Calculated properties

Calculations on MnNb5 in P4/mmm, no. 123 (-1% strain applied along the [100] axis) with DFT (r2SCAN) yield a volume of 16.7 Å³/atom.

With DFT (PBEsol), we obtain for Rh5RuAl6 in Cmmm a volume of 13.1 Å³/atom.

Calculations on AgCa2LaSe4 in Cmmm, no. 65 with hybrid DFT (HSE06) yield a calculated smallest direct gap of 3.010 eV.

Calculations on CoNi3Cu2 in P-3m1 with optB88-vdW yield a net moment of 0.51 μB/atom.

With DFT (r2SCAN), we obtain for Pt4Rh3 in Immm, no. 71 (+1.2% strain applied along the [001] axis) a longest distance from Rh to its first shell of neighbours of 2.835 Å and a mean transverse strain of -0.406 %.

With MACE-MPA-0 (machine-learned potential), we obtain for Cd2In2O5 in R3m an energy of formation of -1.43 eV/atom.

Calculations on Cd2Pb3S5 in I4/mmm, no. 139 with DFT (r2SCAN) yield a volume of 24.3 Å³/atom.

With DFT (r2SCAN), we obtain for CoGa5Pd4 in P4/mmm, no. 123 (at the lattice parameters of CoPd4Al5) a net moment of 0.10 μB/atom.

With r2SCAN-L, we obtain for AuPt2Sn4 in R-3m, no. 166 (+3% isotropic strain within the (0001) plane) a density of states within about 0.2 eV of the Fermi level of 0.353 states/eV per atom.

With LAK, we obtain for Ag2CuSbTe4 in I-4, no. 82 a density of states within about 0.2 eV of the Fermi level of 0.120 states/eV per atom.

Calculations on C7H8N4S in P2_1, no. 4 with HSE06+D3(BJ) yield a calculated band gap of 3.62 eV.

Calculations on ordered ScSe0.2S0.8 in Immm, no. 71 with DFT (r2SCAN) yield a bulk modulus of 102 GPa.

Calculations on Gd2Mn2O7 in C2/m, no. 12 (-3.6% strain applied along the [100] axis) with PBEsol+SOC yield a net moment of 1.81 μB/atom.

Calculations on ordered Cu2CdGeSe0.5S0.5Te3 in Cm, no. 8 (+3% isotropic strain within the (001) plane) with hybrid DFT (HSE06) yield a calculated smallest direct gap of 0.615 eV, an energy relative to the unstrained cell of 15.19 meV/atom and a mean in-plane stress, positive in tension of 2.848 GPa.

With CHGNet 0.3.0 (machine-learned potential), we obtain for GaMnMo4Se8 in F-43m, no. 216 (-3% isotropic strain within the (111) plane) a volume of 20.2 Å³/atom.

With PET-OMat-S (machine-learned potential), we obtain for Ge6Si5Sn in C222, no. 21 a lowest optical phonon at the zone centre (negative if imaginary) of 71.33 cm⁻¹.

With PET-OMAD-S (machine-learned potential), we obtain for Al3Ga4N7 in R3m, no. 160 a lowest optical phonon at the zone centre (negative if imaginary) of 83.51 cm⁻¹.

With PET-OMat-S (machine-learned potential), we obtain for Mn4AgC2As in P-6m2 an energy of formation of -0.03 eV/atom.

Calculations on BaPdZn3 in Pm-3m, no. 221 (2 GPa) with DFT-LDA yield a density of states within about 0.2 eV of the Fermi level of 0.550 states/eV per atom.

With DFT (PBEsol), we obtain for TiP in I41md a density of states within about 0.2 eV of the Fermi level of 0.957 states/eV per atom, a mean Fermi velocity of 1.822 10⁵ m/s, a spin polarisation near the Fermi level of -3.59 % and a largest spin moment on one atom of 0.209 μB.

With rev-vdW-DF2, we obtain for O4PtSi2 in P2_1/c, no. 14 (-3% strain applied along the [100] axis) an energy relative to the unstrained cell of 9.607 meV/atom and a uniaxial stress, positive in tension of -9.447 GPa.

Calculations on Cd4HgSe2Te3 in R3m (+3.6% uniaxial strain along [11-20]) with DFT (PBEsol) yield a volume of 32.2 Å³/atom.

Calculations on CeCuHf2N4 in Cmcm, no. 63 (+0.8% isotropic strain within the (001) plane) with DFT (PBEsol) yield a volume of 12.1 Å³/atom.

With hybrid DFT (HSE06), we obtain for ScBN2 in P3m1 a mean electron mass of 0.96 m_e.

With DFT-LDA, we obtain for Mg2PbS4Zn in P3m1, no. 156 (remark: doubtful) a hole mass (harmonic mean over directions) of 1.553 m_e.

With MACE-MPA-0 (machine-learned potential), we obtain for ordered Pb2Cu2Te0.5S0.5Se2 in P-1, no. 2 (-2.4% isotropic strain within the (100) plane) an energy relative to the unstrained cell of 3.381 meV/atom and a mean in-plane stress, positive in tension of -0.916 GPa.

With EAM (force field), we obtain for CoCu6Pt in P-6m2, no. 187 (remark: without LO-TO splitting) a top optical phonon of 282 cm-1.

With LAK, we obtain for 3R-AlCuO2 (+2% strain applied along the [0001] axis) an energy relative to the unstrained cell of 6.520 meV/atom and a uniaxial stress, positive in tension of 10.78 GPa.

Calculations on LuO9Ta3 in Pnma, no. 62 with DFT (PBEsol) yield a static permittivity of 38.8.

With HSE06+D3, we obtain for C5H10N10O2 in P-1, no. 2 (2 GPa) a calculated smallest direct gap of 4.594 eV.

Calculations on Fe2Te3 in R-3, no. 148 with DFT (PBEsol) yield a net moment of 0.43 μB/atom.

Calculations on Co2NiSi3Ti3 in P3m1, no. 156 (at the lattice parameters of Hf3Co2NiSi3) with r2SCAN+rVV10 yield a density of states within about 0.2 eV of the Fermi level of 0.444 states/eV per atom.